Calculated properties

Within r2SCAN+rVV10, orthorhombic Y2GaTe (No. 63) is found to have a specific surface energy of the easiest face in its most favourable termination of 0.42 J/m^2 and a work function ϕ of the energetically favoured termination of the easiest-to-form crystal face of 3.57 eV.

triclinic KSc22C17 (No. 2) was studied in DFT (r2SCAN), where its specific surface energy of the easiest face in its most favourable termination equals 0.89 J/m^2.

Mn9Pt2B8 (Pbam) was studied in DFT (r2SCAN), where its specific surface energy of the easiest face in its most favourable termination equals 2.11 J/m^2.

Within DFT (r2SCAN), orthorhombic Ta2W6CoAl (No. 51) is found to have a specific surface energy of the easiest face in its most favourable termination of 1.94 J/m^2, a work function ϕ of the energetically favoured termination of the easiest-to-form crystal face of 4.61 eV and an Al fraction of the lowest-energy surface in top view of 62 %.

Sc3CO2 (Fddd) was studied in DFT (r2SCAN), where its specific surface energy of the easiest face in its most favourable termination equals 1.35 J/m^2.

Within DFT (r2SCAN), tetragonal BaMn3Co8Si3P2 (No. 123) is found to have a specific surface energy of the easiest face in its most favourable termination of 0.60 J/m^2 and a work function ϕ of the energetically favoured termination of the easiest-to-form crystal face of 2.45 eV.

Within DFT (PBEsol), tetragonal La11AgAl6B60 (No. 123) (element: Al) is found to have a specific surface energy of the easiest face in its most favourable termination of 1.14 J/m^2, a work function ϕ of the energetically favoured termination of the easiest-to-form crystal face of 4.39 eV and an Al fraction of the lowest-energy surface in top view of 75 %.

Within DFT (r2SCAN), orthorhombic La12MgSi5 (No. 71) is found to have a specific surface energy of the easiest face in its most favourable termination of 0.67 J/m^2, a work function ϕ of the energetically favoured termination of the easiest-to-form crystal face of 2.85 eV and a Si fraction of the lowest-energy surface in top view of 16 %.